{"compound": "perovskite LuCrO3", "system": "temperature: 300", "method": "Boltzmann equation in r²SCAN+U", "remark": "without scattering by spins", "mean lattice thermal conductivity in r2SCAN+U at 300 K [W/(m K)]": 8.47, "lattice thermal conductivity in its worst direction at 300 K by the Boltzmann equation in r2SCAN+U [W/(m K)]": 7.75, "ratio of the best direction's lattice thermal conductivity to the worst's at 300 K by the Boltzmann equation in r2SCAN+U": 1.18}
{"compound": "MgNiO2", "space_group": "Fd-3m", "system": "temperature: 300", "method": "Boltzmann equation in r²SCAN+U", "remark": "without scattering by spins", "mean lattice thermal conductivity in r2SCAN+U at 300 K [W/(m K)]": 24.8, "lattice thermal conductivity in its worst direction at 300 K by the Boltzmann equation in r2SCAN+U [W/(m K)]": 24.84, "ratio of the best direction's lattice thermal conductivity to the worst's at 300 K by the Boltzmann equation in r2SCAN+U": 1.00}
{"compound": "AlMoO3", "space_group": "R3c", "system": "temperature: 300", "method": "Boltzmann equation in r²SCAN+U", "remark": "without scattering by spins", "mean lattice thermal conductivity in r2SCAN+U at 300 K [W/(m K)]": 13.6, "lattice thermal conductivity in its worst direction at 300 K by the Boltzmann equation in r2SCAN+U [W/(m K)]": 12.94, "ratio of the best direction's lattice thermal conductivity to the worst's at 300 K by the Boltzmann equation in r2SCAN+U": 1.16}
{"compound": "NiGeO3", "space_group": "R-3", "system": "temperature: 300", "method": "Boltzmann equation in r²SCAN+U", "remark": "without scattering by spins", "mean lattice thermal conductivity in r2SCAN+U at 300 K [W/(m K)]": 18.1, "lattice thermal conductivity in its worst direction at 300 K by the Boltzmann equation in r2SCAN+U [W/(m K)]": 16.48, "ratio of the best direction's lattice thermal conductivity to the worst's at 300 K by the Boltzmann equation in r2SCAN+U": 1.15}